1. SrI$_{2}$ (strontium iodide) (R$\bar{3}$m), 2D sheet, 2L: DFT-LDA E$_{vac}$ − E$_{VBM}$ 6.81 eV
2. PbSbO$_{2}$I(010) surface (P2$_{1}$/m), 10.6 Å thick layer: AM05 E$_{vac}$ − E$_{VBM}$ 5.28 eV
3. CrCs$_{2}$F$_{6}$(110) surface (Fm$\bar{3}$m), 6.3 Å thick layer: r2SCAN meta-GGA E$_{vac}$ − E$_{VBM}$ 6.44 eV
4. Nb2Te3 (P21/m), (010) surface, 3.6 Å film: optPBE-vdW E$_{vac}$ − E$_{VBM}$ 4.71 eV